DFT results

According to hybrid DFT (HSE06), a (11-20)-oriented surface of ordered Cs0.5Rb0.5ZnP (space group P-3m1) (8.1 Å film) has a calculated smallest direct gap of 1.977 eV. According to TASK, S4 Sn1 Te1 (space group Pmn21) has a calculated smallest direct gap of 1.453 eV.